The (100) surface of Mg2ZnS2Se (space group Cmc21) (6.0 Å film) was studied in GGA-PBEsol, where its specific surface energy equals 0.62 J m⁻².

the (101) Hf5Rh4Zn surface (space group No. 123) (12.9 Å thick film) was studied in MACE-MPA-0 (machine-learned potential), where its specific surface energy equals 1.86 J m⁻².